## cubic Sc2O3 (space group Ia-3), interstitial Ar
DD-RSH-CAM results
remark: the guest may have taken a host atom's site
nearest-neighbour Ar–Sc distance, charge state +2: 2.44 Å